compound	symmetry	case	functional	remark	result
Pb6Te3SeS2	Pmmm	-	HSE06	-	average distance between S and its 6 nearest neighbours 3.088 angstrom
In3NP2	P3m1, trigonal	neutral vacant In site (next to 1 N), biaxially strained by +0.8% in the (0001) plane ({111} in cubic notation), cell of 24 atoms, elemental reference states	LDA	doubtful: it includes the strain energy of another functional's geometry	E_f 3.98 eV